First-principles data

[DFT-PBEsol] c-In2O3, Ni_{In} center, S6-symmetric In site, charge -1, 2 unpaired electrons: Ni–O distance to the 6 nearest O neighbors = 2.11 Å, longitudinal force constant ΦL(Ni–O) for the 6 O atoms nearest to Ni = 0.9 eV/Å²